| Formula | Symmetry | System | Theory | Calculated smallest direct gap [eV] | measured |
|---|---|---|---|---|---|
| α-Bi2O3 | P21/c | +3% biaxial strain in the (001) plane | PBEsol | 2.403 | unstrained Bi2O3 (β, tetragonal, P-421c): band gap = 2.58 eV |